| crystal | symmetry | case | method | remark | result |
|---|---|---|---|---|---|
| bare Cu(111) | - | reaction [C5H7O2]* + Hf(NMe2)4 → NMe2* + [C5H7O2]Hf(NMe2)3* (Hf(NMe2)4 = tetrakis(dimethylamido)hafnium) at a full inhibitor layer of acetylacetone (enol) (bound by Hacac → C5H7O2* + ½ H2; 2.7 per nm²), 1.48 nm² cell, gas at 10 Pa | transition-state theory on rev-vdW-DF2//r2SCAN+rVV10 | not checked against measurements; a product has no bond to the surface, and might desorb; an unconfirmed saddle; with estimated vibrations | log10(k_rev/s⁻¹) at 250 °C 0.9 |
| SiO2(101) (α-cristobalite, 4.9 F/nm²) | - | etch step (*O)3SiF + CF2(g) → (*O)2SiF-CF2-*O (CF2 inserting into the Si-O back bond), simulation cell of 1.63 nm² | transition-state theory on HSE06-D3(BJ)//r2SCAN+rVV10 | r2SCAN+rVV10 missed its lab check on barriers | log10 reaction rate (s⁻¹ per free site, from gas, 1 Torr, 25 °C) -7.0; log10 reaction rate (s⁻¹ per free site, from gas, 1 Torr, 250 °C) -3.6; log10 reaction rate (s⁻¹ per free site, from gas, 1 Torr, 600 °C) -1.6; decadic logarithm of the barrier-crossing rate constant in s⁻¹ from the adsorbed state at 25 °C 0.3; decadic logarithm of the barrier-crossing rate constant in s⁻¹ from the adsorbed state at 250 °C 4.6 |
| OH adsorbate on the aluminum-terminated (001) face of θ-CuAl2 | - | - | r2SCAN+rVV10//rev-vdW-DF2 | the same calculation in rev-vdW-DF2 missed its lab check | ΔE_f [H2O(g)/H2(g) reference] -1.74 eV |
| P-doped SiGe (F-43m, 8.7×10²⁰ cm⁻³, 3.7% of Si sites substituted) | - | ordered alloy supercell, periodic charge-neutral doping, pristine r2SCAN lattice constants, SOC not included | TASK on r2SCAN geometries | not checked against measurements | E_F − E_C (rigid-band approximation, undoped host at the same electron concentration) 0.265 eV; DOS at the Fermi level in the rigid-band approximation (undoped host, same electron density) 5e+21 per eV per cm³ |
| silicon-rich amorphous SiN:H containing 13 at.% hydrogen (modeled as Si52N56H16) | - | reaction Si-H + H2O → Si-OH + H2 of one molecule with one Si-H bond, at one 1.48 Å bond picked as typical, with the attacked Si bonded to 1 H, 2 N and 1 Si, and the leaving H to 1 Si | PBE0-D3(BJ) on r2SCAN+rVV10 geometries | not checked against measurements; the glass is a bond-switching model | pre-reactive complex energy relative to the separated reactants (free molecule and empty glass) -0.15 eV |
| NH2/NH-terminated amorphous Si3N4 (4.3 NH2/nm², 4.3 NH/nm²) | - | reaction N-H* + Hf(NMe2)4 → N-Hf(NMe2)3* + HNMe2 (Hf(NMe2)4 = tetrakis(dimethylamido)hafnium) at a full inhibitor layer of butanal (bound by butanal → C4H8O*; 0.9 per nm²), A = 1.16 nm² per cell | rev-vdW-DF2//r2SCAN+rVV10 | not checked against measurements; its edge-sharing tetrahedra may be unusually reactive; one patch of a glass that a learned potential made; the slab has a lower form | ΔE‡ relative to the separated reactants -0.60 eV; activation energy from the adsorbed state 0.25 eV; ΔE_TS, inhibited minus uninhibited surface, each at its best site 0.03 eV; E(adsorbed products) − E(separated reactants) -0.71 eV; ΔE_rxn (separated reactants → separated products) -0.80 eV |
| vacancy-compensated Nd-doped HfO2 (monoclinic, P21/c) with 6.25% Nd on cation sites and 1.56% vacancies on O sites | - | σ = 0, single SQS configuration, Hf30Nd2O63 | HSE06 hybrid DFT | - | tr(ε^S)/3 (static, relative) 17.4; lowest principal static dielectric constant at constant strain 14.9; middle eigenvalue of the static dielectric tensor at fixed strain 18.0; largest principal low-frequency dielectric constant, clamped (fixed strain) 19.4 |
| low-density amorphous InGaZnO4 (5.53 g/cm³) | - | Ga atom (bonded to 4 O; 3.71 Å from the defect) at interstitial H (charge +1; as a hydroxyl; nearest metals Zn at 2.6 Å, In at 2.7 Å, In at 2.8 Å, Ga at 3.2 Å and Ga at 3.2 Å) | r2SCAN meta-GGA | not checked against measurements; a learned potential made the glass; includes a lasting rearrangement of the glass; without the cell's charged background, about 0.2 eV higher per unit of positive charge; with the core hole its sign may differ | initial-state Ga 1s core-level binding energy shift relative to the Ga average in the defect-free film 0.50 eV; initial-state ΔBE(Ga 1s) vs. the same atom without the defect -0.02 eV |
| gas-phase ion-pair formation e⁻ + HfMe2 → HfMe⁺ + CH3⁻ + e⁻ | - | - | r2SCAN-D4//ωB97X-D3(BJ) | not checked against measurements; the spin-orbit correction may lower a closed shell slightly too much | reaction threshold energy from thermochemistry at 0 K 9.44 eV |
| amorphous In-Ga oxide (In:Ga = 1:2) | - | O atom (bonded to 2 Ga; to 1 In and 2 Ga without the defect; 3.16 Å from the defect) at an O vacancy holding two H (charge 0; as two H on metals; the missing O was bonded to 1 In and 2 Ga; nearest metals Ga at 1.9 Å, In at 2.4 Å, In at 3.1 Å, Ga at 3.3 Å and Ga at 3.4 Å) | HSE06 on r2SCAN geometries | such values missed their lab check; a learned potential made the glass; includes a lasting rearrangement of the glass | ¹⁷O C_Q -4.76 MHz |
| bare W(110) | - | reaction MoF6 → MoF6* (between the inhibitors) at a full inhibitor layer of acetylacetone (enol) (bound by Hacac → C5H7O2* + ½ H2; 2.7 per nm²), 1.48 nm² cell | optB88-vdW//r2SCAN+rVV10 | not checked against measurements; the adsorbed precursor is ionized, so this holds only at about one per cell; the inhibitors move aside, over an unknown barrier; the top may be a constrained point on the way into the layer | activation energy from the adsorbed state 0.75 eV |
| CH3CHI adsorbed on the Ru(0001) surface | - | - | rev-vdW-DF2 | this method missed its lab check | ΔE_f (vs. CH4(g), HI(g), H2(g)) 1.88 eV |
| elementary step SiI3N(CH3)2* → SiI2N(CH3)2* + I* over the silicon-terminated (021) facet of C49-phase TiSi2 (axis convention a < c < b) | - | - | harmonic transition-state theory on r2SCAN+rVV10//rev-vdW-DF2 | the same calculation in rev-vdW-DF2 missed its lab check on barriers | log10 k_fwd (s⁻¹) at 200 °C 10.4; log10 k_fwd (s⁻¹) at 300 °C 10.9; log10 k_fwd (s⁻¹) at 400 °C 11.3; common logarithm of the rate constant of the back reaction in s⁻¹ per site, at 300 °C and unit coverages -4.3; log₁₀ of the surface reaction probability per collision from the gas phase at 300 °C -1.3 |
| rock-salt MgO | - | (001) film clamped to the lattice of NbN, space group I4/mmm, pseudocubic axes a ≤ b | DFT (PBEsol) | not checked against measurements | lattice parameter a 4.381 Å; b lattice parameter 4.381 Å; lattice parameter c 4.117 Å; V/f.u. 19.76 Å³ |
| intermetallic Nb3Rh | #223 | r2SCAN-optimized geometry | LAK | - | ρ₀ × λ, isotropic constant electron mean free path 15.2 ×10⁻¹⁶ Ω m² |
| h-BN-like Al0.67Sc0.33N with 12.5% Y substitution on the cation sublattice, layers constrained to be planar | - | σ = 0, single SQS configuration, Al26Sc16Y6N48 | DFT-LDA | not checked against measurements | energy referenced to the wurtzite polymorph 54.4 meV per formula unit |
| the gas-phase dissociative ionization e⁻ + ZrF(OH)2 → ZrF(OH) + OH⁺ + 2 e⁻ | - | - | B2GP-PLYP-D3(BJ)//ωB97X-D3(BJ) | not checked against measurements; a ground state's spin is unsure | reaction threshold energy from thermochemistry at 0 K 18.70 eV |
| SiH4* → SiH3* + H* on the Si-terminated tetragonal MoSi2(112) surface | - | - | r2SCAN+rVV10//rev-vdW-DF2 | the same calculation in rev-vdW-DF2 missed its lab check | forward activation barrier from the adsorbed reactant 0.39 eV; energy of the activated complex relative to the reactant in the gas phase 0.16 eV |
| monoclinic HfO2(010) between Mo(110) electrodes with 5.6 more O per nm² | - | model's 5 Mo atoms bonded to nine Mo and two O in the electrode in a stack | PBEsol on r2SCAN geometries | atoms' shifts narrowly missed their lab check; one small model of the interface | mean ΔE_B(Mo 3d) (initial state, relative to the electrode-interior mean) 0.27 eV; minimum initial-state Mo 3d binding energy minus the mean value inside the electrode 0.14 eV; maximum initial-state Mo 3d core-level shift relative to the mean line inside the electrode 0.38 eV |
| magnesium oxide MgO | #225 | (Vac_Mg–Vac_Mg) defect complex, charge -2, spin 1, about D2h symmetry, nucleus: Mg with 6 O at 2.04 to 2.16 Å, 2.11 Å from the atom with the most spin, mean of 4 alike | r2SCAN on HSE06 geometries | the isotropic part lacks core polarization | isotropic hyperfine constant a(²⁵Mg) 1.28 MHz; axial component b of the ²⁵Mg hyperfine tensor (A_∥ = A_iso + 2b) -0.11 MHz |
| NF3 adsorbed on Mo(110), with half a layer of O in threefold hollows (2×1) | - | coverage 0.89 per nm², intact | r2SCAN+rVV10 | at best metastable, as a reacted form is lower in r2SCAN+rVV10 | d_min(N_ads-Mo_surf) 2.86 Å; largest Δd(F-N) on adsorption -0.018 Å |
| alpha-SnO | P4/nmm | erbium atom occupying a tin lattice site | r2SCAN+rVV10 | - | net atomic charge of Er from Bader analysis, defect charge state +1 2.07 e |
| a-Ga2O3 | - | Ga atom (bonded to 5 O; 2.60 Å from the defect) at interstitial H (charge +1; as a hydroxyl; nearest metals Ga at 2.4 Å, Ga at 2.6 Å, Ga at 2.6 Å, Ga at 3.1 Å and Ga at 3.4 Å) | LAK on r2SCAN geometries | such values missed their lab check; a learned potential made the glass; includes a lasting rearrangement of the glass | ⁷¹Ga C_Q -21.3 MHz |
| bulk iridium | Fm-3m | etch reaction Ir(s) + 3 Hhfac(g) → Ir(hfac)3(g) + 1.5 H2(g) | r2SCAN+rVV10 | - | overall reaction energy per removed atom 0.86 eV |